Calculated properties

Task: estimate the ωB97M-V//ωB97X-D3(BJ) result for gaseous CoCl2(OH2) (name: aquadichlorocobalt).
Answer: Co 3d contribution to the orbital occupied by the extra electron in the fragmented anion 68 %, Co 4s contribution to the orbital occupied by the extra electron in the fragmented anion 28 % and √⟨r²⟩ for the orbital holding the added electron in the fragmented anion 1.2 Å

Q: What does HISS give for N occupying the oxygen site in a-InGaZnO₄ (O site originally coordinated by Ga (1.82 Å) and two In (2.10 and 2.11 Å)) (remark: a learned potential made the glass; not checked against measurements, and a related check on crystals missed; one site in one model)?
A: The O-vacancy filling reaction energy vs. ½N₂ (q_empty = 0, q_filled = -1, E_F at CBM, favorable below zero) is 0.12 eV and the O-vacancy filling reaction energy vs. ½N₂ (q_empty = +2, q_filled = -1, E_F at CBM, favorable below zero) is -0.90 eV.

Q: What does PBEsol ΔSCF on r2SCAN+rVV10 geometries give for a surface O atom (bonded to H and Si; accepting an H bond from O, donating an H bond to O; level with the surface's top heavy atom; one of 5 alike) of α-quartz SiO2(10-10) with 7.6 vicinal silanols per nm² (remark: its lab check passed, but had no case like this)?
A: The E_B(O 1s) (E_vac = 0, calibrated to one experimental line) is 538.23 eV and the oxygen 1s core-electron binding energy shift (ΔCEBE) from the same level in the substrate is 0.16 eV.

Q: What does HSE06 + one-dimensional multiphonon theory give for the Y_Hf defect in baddeleyite-type HfO₂ (total magnetic moment 2 μB for q = +1 and 1 μB for q = 0) (remark: the same atoms are lower as another defect; the host also self-traps holes; from an extrapolated curve; such values missed their lab check badly, and real capture can be far faster)?
A: The direct multiphonon-emission cross section for valence-band hole capture at 300 K, q = 0 is 6.2e-17 cm², the direct multiphonon-emission cross section for valence-band hole capture at 150 K, q = 0 is 3e-18 cm², the direct multiphonon-emission cross section for valence-band hole capture at 450 K, q = 0 is 2.2e-16 cm², the direct multiphonon rate coefficient for hole capture at T = 300 K into the defect with initial charge q = 0 is 4.1e-10 cm³/s and the activation energy of the hole capture cross section near 300 K for charge state 0 is 0.09 eV.

Task: estimate the r²SCAN result for 0.463 at.% In-substituted Ge (Fd-3m, impurity density 2.0×10²⁰ cm⁻³) (neutral dopants on a regular lattice, r2SCAN cell of the dopant-free crystal, SOC off, L valley used for the CBM) (remark: not checked against measurements).
Answer: shift of the valence band maximum on doping, referenced to the host atomic cores 0.044 eV, band-unfolding weight of the VBM state 96 %, In character of the VBM 1.4 %, change in CBM energy due to doping, with the host atom cores as reference 0.021 eV, Bloch character retained by the conduction band edge 99 % and In character at the bottom of the conduction band 0.3 %

Task: estimate the RPBE on r2SCAN+rVV10 geometries result for single Sn atom on suspended single-layer 1T-HfS₂ with one V_S in the top face (remark: the same calculation in r2SCAN+rVV10 missed its lab check).
Answer: E_b at the lowest-energy site, relative to the free atom (positive = bound) 2.36 eV, saddle-point energy for passing through, measured from the free-atom limit 1.53 eV, energy of the lowest-energy site referenced to the adatom on the pristine sheet -0.76 eV and transition-state energy for passing through the sheet, relative to an adatom on the pristine sheet 3.13 eV

Task: estimate the ωB97M(2)//PBE0-D3(BJ) result for the gas-phase reaction BMe3(OMe2) → BMe3 + Me2O (remark: this method missed its lab check).
Answer: bond dissociation energy at 298 K (as an enthalpy) 23.1 kJ/mol

Q: What does DD-PBE0 give for O_i defect in amorphous In-Ga oxide, cation ratio In:Ga = 2:1 (at a site where it rests at charge 0 as a peroxide ion, with O bonded to In at 2.12 Å, In at 2.19 Å, and O bonded to In at 2.22 Å, In at 2.25 Å, In at 2.35 Å, Fermi level at the conduction band minimum, against ½O2) (remark: a learned potential made the glass; not checked against measurements, and a related check on crystals missed; one site in one model)?
A: The energy required to form the defect in charge state 0 is 0.85 eV and the energy required to form the defect in charge state -2 is -1.33 eV.

Task: estimate the r2SCAN-D4//ωB97X-D3(BJ) result for the gas-phase reaction MoOCl4 + SiH3OH → Mo(OSiH3)(OH)Cl4 (second reactant: a molecular model of a lone silanol, in its smallest model; surface modeled: silica) (remark: not checked against measurements).
Answer: heat of reaction ΔH at 298 K 8.4 kJ/mol

Q: What does rev-vdW-DF2 give for CH₂CHC adsorbate on Ni-terminated δ-Ni₂Si(100) (lattice axes b < a < c)?
A: The Bader charge on the adsorbate (net) is -1.00 e, the work function shift on adsorption at 1 adsorbate per 1.05 nm² is -0.39 eV and the highest harmonic wavenumber of the adsorbate is 3127 cm^-1.

Q: What does r2SCAN on r2SCAN+rVV10 geometries give for a Cl atom (bonded to 3 Ru of the surface; one of 2 alike) of reacted PCl3 (split into ClP (on O and Ru) and 2 × Cl (on Ru)) on Ru(0001) slab with an ordered (2×2) overlayer of O adatoms in threefold hcp positions (¼ monolayer) (adsorbed at a surface density of 0.99 × 10¹⁴ per cm²) (remark: other products may be lower)?
A: The Bader effective charge of chlorine in the ground state is -0.41 e, the Bader charge on Cl in the core-hole state, including the charge of the hole is 0.01 e, the extra electrons in the adsorbate's Bader volumes with the core hole relative to the ground state (overestimate of charge transfer) is 0.64 and the range (max − min) of Cl 2p3/2 shifts over like atoms in the initial-state approximation is 0.07 eV.

Q: What does r2SCAN+rVV10 give for the reaction HfCp2Cl2 → Hf(C5H5)2Cl* + Cl* (HfCp2Cl2 = dichlorobis(cyclopentadienyl)hafnium) at a full inhibitor layer of aniline (bound by aniline → C6H6N* + ½ H2; 2.0 per nm²), less one molecule per cell, on bare W(110) surface (simulation cell cross-section 1.48 nm²)?
A: The reacting Hf-Cl distance at the transition state is 3.72 Å, the reacting Hf-W distance at the transition state is 3.20 Å and the reacting Cl-W distance at the transition state is 2.57 Å.